Compound, Case, Method, Remark, Bader charge of the attacked Si [e], Bader charge of the leaving O [e], Bader charge of the molecule's O [e], Bader charge of the transferred H [e]
Si₃₂C₁₆O₄₈H₃₂ supercell representing OSG (SiCOH) with one CH₂ bridge per three oxygen bridges, "reaction Si-O + CH3OH → Si-OCH3 + H-O of one molecule with one Si-O bond, product state for one representative 1.62 Å bond, attacked Si coordinated to 3 O and 1 C, leaving O coordinated to 2 Si at 143° to that bond", r²SCAN+rVV10, the glass is a bond-switching model; other bonds change too, 3.14, -1.43, -1.41, 0.62